We ran DFT-PBE on La2Mn3Ge2Si4 (Cmcm) and found that its total magnetic moment per atom is 0.47 Bohr magnetons per atom.
When Cu2AlGaO4 (P-3m1) is calculated with MACE-MPA-0 (machine-learned potential) (remark: without LO-TO splitting), the maximum zone-center phonon frequency (no LO-TO splitting) is 724 cm⁻¹.